DFT results

Formula, Symmetry, Functional, Spin polarisation in the vicinity of the Fermi level [%], Highest spin moment of any atom [μB]
rhombohedral Sr3RuO6, R-3, PBEsol, 80.12, 1.320